Computed values

hexagonal Hf₆Ge₂B (P6̄2m) by DFT-r2SCAN -> L* 80, a* -2, CIELAB b* 8, C* value in CIELAB color space 8
tetragonal intermetallic PdCu₃Al₄ (P4/mmm) by DFT-r2SCAN -> computed E_gap 0.00 eV
orthorhombic calcium yttrium nickel sulfide (CaYNiS₃) (Cmcm) by DFT-r2SCAN -> ΔEf -1.83 eV atom⁻¹
hexagonal intermetallic YPt₃Ga₂ (P6/mmm) by DFT-r2SCAN -> ⟨q_Bader⟩(Y) 1.88 e, ⟨q_Bader⟩(Pt) -1.00 e, ⟨q_Bader⟩(Ga) 0.56 e
triclinic Co₅P₈O₂₈ (P1̄) by r2SCAN+U -> mean Bader basin volume V_Bader of Co 8.8 Å³, mean Bader basin volume V_Bader of P 2.8 Å³, mean Bader basin volume V_Bader of O 15.5 Å³
tetragonal intermetallic CaLa₂Sc (P4/mmm) by DFT-r2SCAN -> imaginary dielectric function ε2 (interband only) at 3 eV 8.3, imaginary dielectric function ε2 (interband only) at 5 eV 3.1
orthorhombic beryllium tin nitride (BeSnN₂) (Pna2₁) by DFT-r2SCAN -> pressure coefficient of the band gap dE_g/dP 16.1 meV/GPa, computed V(dE_g/dV) -2.73 eV, computed volume deformation potential of the minimum direct band gap -2.73 eV, bulk modulus of elasticity 169 GPa
triclinic C₃₀H₃₀O₄ (P1̄) by r2SCAN+rVV10 -> E above hull 169 meV atom⁻¹, E_coh 5.03 eV atom⁻¹, ρ_calc 1.36 g cm⁻³
orthorhombic intermetallic YRhCu (Cmcm) by DFT-r2SCAN -> minimum Rh–Cu interatomic distance 2.61 Å, minimum Y–Rh interatomic distance 2.81 Å
hexagonal intermetallic CaPd₃Zn₂ (P6/mmm) by DFT-r2SCAN -> cell volume per atom 17.6 Å3/atom
rhombohedral potassium cerium yttrium sulfide (K₄CeY₃S₈) (R3̄m) by r2SCAN+rVV10 -> conduction-band effective mass 0.69 m₀
hexagonal niobium nickel germanide (Nb₂Ni₃Ge) (P6₃/mmc) by DFT-r2SCAN -> worst-axis resistivity scaling figure of merit ρ0 × λ 19.9 ×10⁻¹⁶ Ω m², charge-current spin polarization Pj 9 %
tetragonal strontium palladium zinc phosphide (Sr₂Pd₇ZnP₃) (I4̄m2) by DFT-r2SCAN -> wavelength of the reflectance dip 650 nm, dip reflectance 48 %
cubic strontium chromium fluoride (SrCrF₆) (Fm3̄m) by r2SCAN+U shifted to the HSE06 gap -> long-wavelength refractive index 1.44, ε∞ 2.06, refractive index at 589 nm 1.45, constringence 33, energy at which direct absorption first reaches 1 per micrometre 3.37 eV, computed blueshift of the absorption onset from the bandgap 0.14 eV
triclinic titanium oxide (Ti₃O₅) (P1) by r2SCAN+U -> elastic tensor component C45 2.1 GPa, elastic tensor component C46 -3.2 GPa, elastic tensor component C56 -1.5 GPa
tetragonal lanthanum platinum indium antimonide (La₂Pt₄InSb₃) (P4̄m2) by DFT-r2SCAN -> avg. Im ε_inter for λ from 800 to 2500 nm 23